Simulation summary

Within r2SCAN+rVV10, lanthanum(III) selenide (La$_{2}$Se$_{3}$) (Pnma) is found to have a phonon free energy at 50 K of 22 meV/atom, a phonon free energy at 100 K of 17 meV/atom, a phonon free energy at 200 K of -8 meV/atom, a phonon free energy at 298 K of -44 meV/atom, a phonon free energy at 600 K of -199 meV/atom and a phonon free energy at 1000 K of -465 meV/atom.
NdIrGe (Pnma) was studied in r²SCAN, where its ρ(300 K) equals 56.0 uOhm cm.